First-principles data

Calculations on a C atom (in C12H14Hf; bonded to 3 H and C; one of 2 alike) of the adsorbed product of the step O-Hf(MeCp)2(OMe)* + H → O-Hf(MeCp)2* + MeOH (earlier: Hf(MeCp)2Me(OMe) binds at O-H and loses Me as CH4) on α-cristobalite SiO2 (101) with silanol number αOH = 4.9 nm⁻² (single silanols) (adsorbate coverage of 0.61 per nm²) with PBEsol ΔSCF on r2SCAN+rVV10 geometries (remark: not checked against measurements; the product may have lower forms) yield a core-level C 1s binding-energy shift (relative to C bonded to 3 H and C in gaseous Hf(MeCp)2Me(OMe)) of -0.34 eV.